{"formula": "TaNiSi", "sg": "F-43m", "case": "biaxially strained by -2% in the (001) plane", "xc": "hybrid DFT (HSE06)", "mean atomic volume [Å³ per atom]": 14.5}
{"formula": "CaZn2AlSi", "sg": "I-4m2", "xc": "DFT (r2SCAN)", "mean atomic volume [Å³ per atom]": 18.1}
{"formula": "ordered AlP0.75As0.25", "sg": "R-3m", "xc": "MACE-MPA-0 (machine-learned potential)", "mean atomic volume [Å³ per atom]": 16.7}
{"formula": "Ga4C3", "sg": "R-3m", "case": "biaxially strained by +0.8% in the (0001) plane", "xc": "DFT (r2SCAN)", "mean atomic volume [Å³ per atom]": 12.5}